r2SCAN gives Ca2Ru2SnSi (P4mm) a mean Bader charge on calcium atoms of 1.36 e, a mean Bader charge on ruthenium atoms of -0.98 e, a mean Bader charge on tin atoms of -0.59 e and a mean Bader charge on silicon atoms of -0.17 e.
r²SCAN+rVV10 predicts that trigonal ordered Mg0.5Cd2.5AsCl3 (P-3m1, #164) has an electron DOS mass mde of 0.26 m0, a conduction-band effective DOS at 300 K of 3.4e+18 cm⁻³, an energy separation between the two lowest conduction bands of 1.07 eV, a hole mass of 14 m0, a hole density-of-states effective mass of 13 m0 and a VB effective density of states at 300 K of 1.2e+21 cm⁻³.